Within r²SCAN+rVV10, CeAg2Br8 (C2/m) is found to have a volume of 33.4 Å³/atom.
KTcCl3 (C2/c) was studied in r²SCAN+rVV10, where its mean Bader basin volume (K) equals 21.1 Å³, its mean Bader basin volume (Tc) equals 15.0 Å³ and its mean Bader basin volume (Cl) equals 28.9 Å³.
Within DFT-r2SCAN, CeAg2ZnF8 (P-1) is found to have an electron mass (along a) of 5.6 m_e.
C15H20Cl2SiZr (P-1) was studied in r²SCAN+rVV10, where its band centre from the valence band top (filled shells, Cl 3p) equals -2.11 eV.
Within DFT-r2SCAN, Sc5Mg2 (I4/mmm) (remark: metallic, and in good metals electrons carry most of the heat) is found to have a bulk over shear modulus of 1.47, a longitudinal sound speed of 6.06 km/s, a transverse sound speed of 3.62 km/s, a mean sound speed of 4.01 km/s, a Debye temperature of 411 K and a minimum lattice thermal conductivity of 0.88 W/(m K).
KZr2F8 (C2/m) was studied in DFT-r2SCAN, where its mean Bader charge (K) equals 0.91 e, its mean Bader charge (Zr) equals 2.64 e and its mean Bader charge (F) equals -0.77 e.
LaCeBr6 (Amm2) was studied in r²SCAN+rVV10, where its mean Bader basin volume (La) equals 20.9 Å³, its mean Bader basin volume (Ce) equals 20.3 Å³ and its mean Bader basin volume (Br) equals 33.7 Å³.
NaFeNbSe3 (P2_1/m) was studied in DFT-r2SCAN, where its hole mass (along b) equals 0.44 m_e, its hole mass (at 4° from [101]) equals 6.0 m_e and its hole mass (at 16° from [10−1]) equals 31 m_e.